First-principles data

TiMn2Pt [P4/mmm, #123], neutral hydrogen interstitial (H_i), supercell of 32 atoms | r²SCAN | average DOS within approximately ±0.4 eV of the Fermi level 0.849 states/eV per atom | spin polarization P close to the Fermi level 4.77 % | net spin magnetic moment per cell 2.042 Bohr magnetons | largest local magnetic moment (spin contribution) 3.797 Bohr magnetons
HfTa2Te6 [C2/m, #12], atomically thin sheet, layer number N = 1 | HSE06+D3(BJ) | average DOS within approximately ±0.2 eV of the Fermi level 0.437 states/eV per atom
MgScNi(10-10) surface [P-62m, #189], thickness t = 18.2 Å | optPBE-vdW | average DOS within approximately ±0.2 eV of the Fermi level 0.865 states/eV per atom
Ba2Sr3InGa5 [P-6m2] | HSE06 | average DOS within approximately ±0.4 eV of the Fermi level 0.486 states/eV per atom
tetragonal zircon bismuth vanadium tetraoxide, vanadium-site tungsten (W_V), 1 out of 6 | PBEsol | net spin magnetic moment per cell 1 Bohr magnetons | largest local magnetic moment (spin contribution) 0.192 Bohr magnetons
V3W3Mo2(100) surface [Immm, #71], thickness t = 7.7 Å | PBEsol | workfunction 4.1 eV
TiNiCo6 [Fm-3m] | r²SCAN (remark: doubtful) | volume 11 Å³ per atom
Ag8In3 [C2/m, #12] | r²SCAN | lattice parameter a 9.369 Å | cell parameter along the b axis 4.189 Å | unit-cell edge length c 10.73 Å | crystallographic density D_x 9.864 g cm⁻³ | mean nearest-neighbour distance 2.940 Å | conventional unit cell angle β 105.0 deg
Sc4TiO4Se4(100) surface [C2/m, #12], thickness t = 19.7 Å | HSE06 (remark: doubtful: it includes the strain energy of another functional's geometry) | surface energy 0.9 J m⁻²
SiSn [Fmmm, #69], neutral tin antisite on the silicon site (Sn_Si), supercell of 48 atoms | PBEsol | average DOS within approximately ±0.4 eV of the Fermi level 0.156 states/eV per atom
ThPtIn(10-10) surface [P-62m, #189], thickness t = 6.5 Å | r²SCAN+SOC | theoretical electronic band gap 0.0 eV
B6P5As [Cm, #8] | evGW@r²SCAN | theoretical widest gap in the density of states around E_F 1.901 eV | theoretical gap between the highest occupied and lowest unoccupied levels 1.901 eV
CsCdTlCl6 [P312, #149], neutral missing chlorine atom (V_Cl), supercell of 27 atoms | r²SCAN+rVV10 | net spin magnetic moment per cell 1 Bohr magnetons | largest local magnetic moment (spin contribution) 0.278 Bohr magnetons
CuNiCo6Al4 [I4/mmm, #139] | PET-OMat-S (machine-learned potential) | Debye temperature derived from elastic moduli 519.3 K
RbKSc2As2O(100) surface [I4mm, #107], thickness t = 4.3 Å | HSE12s (remark: doubtful: it includes the strain energy of another functional's geometry) | surface energy 0.7 J m⁻²
Cd5Se2Te3 [Imm2, #44], neutral missing tellurium atom (V_Te) (site 2 of 2), 30-atom supercell, referenced to the pure elements | r²SCAN | E_f 2.8 eV
Sr2ZnPAs, (100)-oriented film, slab thickness of about 14 Å, surface indexed in the ordered cell | HSE06 | theoretical E_g^dir 1.126 eV
CdGa2SnO6(001) surface [C2/c, #15], thickness t = 11.1 Å | r²SCAN-L (remark: doubtful: it includes the strain energy of another functional's geometry) | surface energy 1.1 J m⁻²
MoRu4Al3 [P4/mmm, #123], neutral missing aluminum atom (V_Al) (site 1 of 3), supercell of 32 atoms | PBEsol | average DOS within approximately ±0.4 eV of the Fermi level 0.583 states/eV per atom
Sc6Zr3SO2 [C2/m] | mBEEF | average DOS within approximately ±0.4 eV of the Fermi level 0.848 states/eV per atom
Ta5NbCd4 [Cmmm, #65] | PBEsol+DMFT | theoretical electronic band gap 0.0 eV
PtMn [P4/mmm], Nb substituting for Mn, 1 in 16 | HSE06 (remark: doubtful: it includes the strain energy of another functional's geometry) | energy of substitution 0.5 eV
Ta2Pt9Ag [P4/mmm, #123], neutral missing platinum atom (V_Pt) (site 4 of 4), supercell of 24 atoms | PBEsol | average DOS within approximately ±0.4 eV of the Fermi level 0.421 states/eV per atom
Co3Ni [Pmmn, #59] | r²SCAN | lattice parameter a 3.997 Å | cell parameter along the b axis 4.965 Å | unit-cell edge length c 4.269 Å | crystallographic density D_x 9.231 g cm⁻³ | mean nearest-neighbour distance 2.450 Å | minimum atomic pair distance r_min 2.448 Å
alpha-Sn [Fd-3m], W substituting for Sn, 1 in 32 | BEEF-vdW (remark: doubtful: a missing or small moment may come from starting with too little spin, or none) | average DOS within approximately ±0.4 eV of the Fermi level 0.263 states/eV per atom
IrCoNi2Al4(100) surface [I4mm, #107], thickness t = 4.0 Å | PBEsol | workfunction 4.9 eV
MnP-type platinum monosilicide, platinum-site molybdenum (Mo_Pt), 1 out of 16 | PBEsol | average DOS within approximately ±0.4 eV of the Fermi level 0.253 states/eV per atom
TiNbWN3 [P3m1, #156] | BEEF-vdW | average DOS within approximately ±0.4 eV of the Fermi level 0.302 states/eV per atom
anatase TiO2 [I41/amd], (110) surface, 6.7 Å film | r²SCAN | electron affinity 4.2 eV [experiment: TiO2 (anatase, I41/amd): electron affinity 3.9 eV]
CaRuCuSi2(100) surface [I-4m2, #119], thickness t = 9.9 Å | LDA | theoretical electronic band gap 0.0 eV
Sr3SSe2(11-20) surface [P-3m1, #164], thickness t = 4.3 Å | HSE06 | surface energy 0.6 J m⁻²
picotpaulite (Fe2TlS3), neutral missing sulfur atom (V_S) (4-fold site), supercell of 24 atoms | LAK (remark: doubtful: the cells may be in different spin or electronic states, so their differences needn't come from the stated change) | net spin magnetic moment per cell 29.72 Bohr magnetons